crystal & symmetry & case & theory & remark & result \\
\hline
2L α-In₂Se₃ (tetrahedral sides outward, AbBcA/BaCcB → AbBcA/CbAaC sliding) & - & biaxial strain of -1%, stacking sequence read from the bottom up, capital letters denote anions & LDA & not checked against measurements & C11 (2D, monolayer) 76.3 N/m; C12 (2D, monolayer) 32.4 N/m \\
one Ni adatom on free-standing monolayer 1H-MoS₂ with a 21.8° pentagon/heptagon tilt grain boundary (Mo-Mo bonded) & - & - & RPBE on r²SCAN+rVV10 geometries & the same calculation in r2SCAN+rVV10 missed its lab check & E_bind at the most favourable binding site, free-atom reference, positive when bound 3.93 eV; transition-state energy relative to the isolated atom, for passage through the sheet -2.82 eV; energy of the most strongly bound site measured from the adatom state on the pristine sheet -1.29 eV; ΔE_TS for passing through the sheet (ref. adatom on pristine sheet) -0.17 eV \\
transition state of the gas-phase protolysis Ir(C2H4)2Cp + HCOOH → Ir(C2H4)2(HCOO) + CpH & - & reaction path with spin multiplicity 1 & ωB97X-D3(BJ) & - & breaking Ir–C bond length 2.26 Å; MBO of the breaking Ir–C bond 0.85; breaking H–O bond length 1.25 Å; MBO of the breaking H–O bond 0.43; length of the developing iridium–oxygen bond 2.12 Å; Mayer bond order of the incipient Ir···O bond 0.38 \\
vanadium trialuminide & I4/mmm, tetragonal & point defect v_Al, D0_22 phase, 2-fold Wyckoff position with site symmetry 4/mmm & RPBE + dilute-defect thermodynamics & the same calculation in r2SCAN missed its lab check on diffusion in compounds & E_f^eff (300 °C, stoichiometric) 1.63 eV; effective defect formation energy E_f,eff from the local Arrhenius slope of concentration at 300 °C, off-stoichiometric with 0.2 at.% excess Al 2.02 eV; effective defect formation energy E_f,eff from the local Arrhenius slope of concentration at 300 °C, off-stoichiometric with 0.2 at.% excess V 1.34 eV \\
gas-phase EI fragmentation pathway NbCl₅(AsH₃) + e⁻ → NbCl₄(AsH₃) + Cl⁺ + 2e⁻ & - & - & B2GP-PLYP-D3(BJ)//ωB97X-D3(BJ) & not checked against measurements & thermochemical onset at 0 K 15.95 eV \\
aqueous half-reaction [MoO(OH)(H2O)4]²⁺ + H⁺ + e⁻ ⇌ [MoO(H2O)5]²⁺ & - & - & PBE0-D3(BJ)/SMD//B3LYP-D4 with no outer waters & the same calculation in ωB97M-V/SMD missed its lab check; the method's mean absolute error on like measurements is 0.38 V & standard electrode potential vs SHE 0.18 V \\
gaseous CHClBrI⁻ & - & doublet, in loosely held pieces, anion of: bromochloroiodomethane & ωB97X-D3(BJ) & - & Hirshfeld spin population on the H atom 0.04; Hirshfeld spin population on the Cl atom 0.16; Hirshfeld spin population on the Br atom 0.14; Hirshfeld spin population on the I atom 0.00 \\
amorphous SiO₂ surface with 4.1 OH groups per nm² & - & band of the O-C stretch of CH3 bonded to O (mixed with the skeletal bend at Si bonded to C and three O; Si-O stretch of O bonded to C and Si; the higher in wavenumber of 2 such; one mode per cell) at the reacting site after the step O-H* + SiPh(OMe)3 → O-SiPh(OMe)2* + MeOH, 1.5 nm² per periodic cell & PBEsol & not checked against measurements; one small patch, and a learned potential made the glass; the product may have lower forms; rough, from few k-points & infrared band strength per cell, summed over the two in-plane axes 180 km/mol \\
gas-phase reaction Co(tmeda)Cl₂ + Si₂H₆ → CoH(tmeda)Cl + SiH₃SiH₂Cl & - & tmeda: tetramethylethylenediamine & ωB97X-D3(BJ) & - & Δ_rS(298 K, 1 bar) 26.4 J/(mol K); reaction zero-point energy change ΔE_ZPE -3.6 kJ mol⁻¹ \\
the gas-phase dissociation Et2S → CH3CH2S + C2H5 & - & parent molecule: diethyl sulfide & CCSD(T)//ωB97X-D3(BJ) & not checked against measurements & bond dissociation energy at 0 K 3.05 eV \\
unsupported ultrathin film of alpha-phase Al₂O₃ (corundum, R3̄c) consisting of 6 cation layers parallel to (112̄0) & - & indexing cell 4.8 Å × 4.8 Å × 13.0 Å, H₂O uptake of 4 per 36 Å² per side & r²SCAN+rVV10 & not checked against measurements; some molecules are loosely bound and turn easily; sensitive to the arrangement of H & average bond distance in metal layer 1 counting from the face with the higher vacuum energy 1.892 Å; average bond distance in metal layer 2 counting from the face with the higher vacuum energy 1.899 Å; average bond distance in metal layer 3 counting from the face with the higher vacuum energy 1.899 Å; average bond distance in metal layer 4 counting from the face with the higher vacuum energy 1.899 Å; average bond distance in metal layer 5 counting from the face with the higher vacuum energy 1.898 Å; average bond distance in metal layer 6 counting from the face with the higher vacuum energy 1.892 Å \\
gaseous Fe(NO)2 & - & name: dinitrosyliron & B2GP-PLYP-D3(BJ)//ωB97X-D3(BJ) & not checked against measurements; a species has a lower electronic state than the one used; the ion may have a lower form & electron affinity (adiabatic) 1.12 eV; anion VDE 1.96 eV \\
the reaction cyclo[C(CH2CH3)(SiI2)CHCHCHCH]* → cyclo[C(CH2CH3)(SiI)CHCHCHCH]* + I* on Si-terminated IrSi(011) (axes b < a < c) & - & - & optB88-vdW//rev-vdW-DF2 & the same calculation in rev-vdW-DF2 missed its lab check & reaction barrier measured from the adsorbed reactant 0.15 eV \\
amorphous form of InGaZnO₄ & - & Zn atom (with a share of the trapped electrons; neighbours O at 1.96, 1.98 and 2.18 Å; nearest metal In at 2.78 Å; 4.15 Å from the defect) at interstitial H (charge -1; as a hydroxyl; nearest metals Zn at 2.4 Å, Ga at 2.5 Å, Ga at 2.7 Å, Zn at 2.9 Å and Zn at 2.9 Å) & r2SCAN & such values missed their lab check; a learned potential made the glass; it may ionize in a larger cell; metals trap two of the electrons, and in HSE06 such forms are almost never as stable as charge +1 & zinc-67 quadrupolar coupling C_Q 23.0 MHz; asymmetry η_Q of the quadrupole coupling tensor 0.41 \\
hexafluorobutadiene adsorbed on TiN(111), with a full layer of O in the places of the next N, and H on one O in three & - & non-dissociative adsorption, θ = 1.08 nm⁻² & r²SCAN+rVV10 & an idealized termination; at best metastable, as a reacted form is lower in r2SCAN+rVV10 & closest H···F hydrogen-bonding contact, surface O-H as donor 1.96 Å \\
monoclinic HfO2 & P21/c & F on O's site next to F on O's site, charge 0, on the O site with 3 Hf at 2.04 to 2.14 Å, atom: F with 3 Hf at 2.20 to 2.29 Å, 1 F at 2.27 Å and 5 O at 2.55 to 2.77 Å, part of the defect & PBEsol ΔSCF on r²SCAN geometries & such values missed their lab check, which had only other elements & F 1s core-level binding energy shift relative to substitutional F on the O site in charge state +1 -1.30 eV \\
amorphous Si3N4 with 4.3 NH2 and 4.3 NH per nm² & - & HfCl4 adsorbed on a full inhibitor layer of trichloro(propyl)silane (bound by Si(nPr)Cl3 + H* → SiC3H7Cl2* + HCl; 2.6 per nm²), 1.16 nm² cell & optB88-vdW//r²SCAN+rVV10 & not checked against measurements; one patch of a glass that a learned potential made; the slab has a lower form & adsorption energy of the intact molecule, negative when bound -0.81 eV \\
clean Mo(110) surface & - & reaction HfCl4 → HfCl3* + Cl* at a full inhibitor layer of butanal (bound by butanal → C4H7O* + ½ H2; 5.9 per nm²), in-plane cell area 1.54 nm² & rev-vdW-DF2//r²SCAN+rVV10 & not checked against measurements; a product has no bond to the surface, and might desorb; includes a rearrangement of the surface & adsorbed-product state energy with respect to the isolated reactants -0.85 eV \\
gas-phase reaction CH2CCHC(CH2)OH → CH2CCCCH2 + H2O & - & - & transition-state theory on PBE0-D3(BJ) with Lindemann falloff & the same calculation in ωB97M-V missed its lab check on main-group rates & log10 of the first-order rate constant in s⁻¹ at 300 °C under 100 Pa of N₂ -15.1 \\
diamond cubic silicon & Fd3̄m, cubic & point defect Cu_Si, charge -2, spin 1/2, about Cs symmetry, nucleus: Si with 4 Si at 2.36 to 2.37 Å, 5.72 Å from the atom with the most spin, mean of 2 alike & HSE06 & - & Voronoi atomic spin population ρ 0.038 electrons; atomic s spin population ρ_s (PAW sphere) 0.003 electrons; local p-channel spin population (PAW-sphere projection) 0.012 electrons; N_d↑ − N_d↓ in the atom's PAW sphere 0.002 electrons \\
intermediate of the gas-phase ligand exchange RuCp2 + AlCl3 → RuCpCl + AlCpCl2 & - & singlet, both breaking and forming bonds present & ωB97X-D3(BJ) & - & Al–C distance (bond formed in the reaction) 2.05 Å; aluminum-carbon bond order from Mayer analysis for the bond that the reaction forms 0.87 \\
H at a subsurface interstitial site of Al(111) & - & areal hydrogen concentration 2.0 nm⁻², lowest-energy configuration with the atom in the first 2.15 Å below the surface & rev-vdW-DF2 & - & H height above the topmost atoms of the clean surface -1.63 Å; shortest H–Al distance 1.89 Å; Bader effective charge of H -1.04 e \\
freestanding (011)-oriented monoclinic ZrO₂ (P21/c) thin film with a thickness of 8 cation layers & - & pristine surfaces, ε_biaxial = +1.5% & r²SCAN+rVV10 & this method missed its lab check & bulk-referenced out-of-plane strain between cation planes 1 and 2 (labeled from the surface, two-face average) -19.5 %; bulk-referenced out-of-plane strain between cation planes 2 and 3 (labeled from the surface, two-face average) 7.3 %; bulk-referenced out-of-plane strain between cation planes 3 and 4 (labeled from the surface, two-face average) -4.1 %; bulk-referenced out-of-plane strain between cation planes 4 and 5 (labeled from the surface, two-face average) 2.3 % \\
an N vacancy in a stack of amorphous Ta2O5 between TiN(001) electrodes with 5.2 more O per nm² & - & 4.3 Å inside the electrode from interface 1, at a site bonded to 6 Ti, 8.6×10¹³ per cm² & r2SCAN & one site in one model; not checked against measurements & formation energy with E_F at the electrode Fermi level, relative to N₂ molecules 3.12 eV \\